Computed values

Within HISS, La4PtNi2Pd (space group Pmm2) is found to have a calculated band gap of 0.0 eV.
Within r2SCAN, a neutral N_C center in Hf3C2N (space group P-3m1, no. 164) (54 atoms per supercell) is found to have a mean radial displacement of the defect's first coordination shell (positive outward) of 0.019 angstrom and a maximum host-atom displacement of 0.024 angstrom.
Within PBEsol, a (001) slab of MgZnO2 (space group I41/amd, no. 141) (d_slab = 10.6 Å) is found to have an ionization potential of 4.5 eV.
A (11-20) slab of Ag2GaAl4 (space group R-3m, no. 166) (d_slab = 7.5 Å) was studied in LDA, where its work function equals 4.4 eV.
A Hg_In center (next to 4 Hf, 4 In and 4 Mg) in MgHf2In3 (space group P4/mmm, no. 123) (16.7% Hg substitution) was studied in r2SCAN, where its density of electronic states g(E) within roughly 0.4 eV on either side of the Fermi level equals 0.479 states/eV per atom.
A neutral Se_Te center in CuMnSeTe (space group Cm, no. 8) (32 atoms per supercell) was studied in SOGGA, where its density of electronic states g(E) within roughly 0.4 eV on either side of the Fermi level equals 0.522 states/eV per atom, its spin polarisation near the Fermi level equals -0.92 %, its total spin moment m_s of the cell equals 0.439 Bohr magnetons and its largest local magnetic moment (spin contribution) equals 3.963 Bohr magnetons.
A neutral C_i center in Ag12Zn3Al (space group P4/mmm, no. 123) (32-atom simulation cell, with respect to the elemental phases) was studied in PET-OMAD-S (machine-learned potential), where its formation enthalpy equals 3.6 eV.
A neutral Si vacancy in TiSiO4 (space group F-43m) (24-atom cell) was studied in PBEsol, where its total spin moment m_s of the cell equals 4 Bohr magnetons and its largest local magnetic moment (spin contribution) equals 0.703 Bohr magnetons.